Computed values

| formula | symmetry | functional | result |
|---|---|---|---|
| YTiSbO₆ | P312, no. 149 | r²SCAN | r2SCAN-BTE phonon thermal conductivity at 300 K, maximised over all directions 9.42 W m⁻¹ K⁻¹ |
| GdB2C2 | P4/mbm | r²SCAN | net magnetic moment μ 0.00 μB per atom |